Calculated properties

| formula | space group | case | theory | electron affinity χ [eV] |
|---|---|---|---|---|
| (100)-oriented BiCuSF₂ surface | Cmcm | d_slab = 3.8 Å | GGA-PBEsol | 3.51 |